Computed values

Compound  Case  Method  Remark  ω_harm [1/cm]
hydroxylated (101) face of α-cristobalite SiO2 with 4.9 OH nm⁻² present as single silanols  gain peak (mostly the bend of OH bonded to Hf and Si) in the infrared difference spectrum (after less before, reacting groups only, field normal to the surface, 20 cm-1 line width) of the step O-HfBr3* + H2S → O-HfBr2(SH)* + HBr (earlier: HfBr4 binds at O-H and loses Br as HBr), slab model with a cell area of 1.6 nm²  r2SCAN+rVV10  such values missed their lab check in r2SCAN+rVV10; the product may have lower forms  1098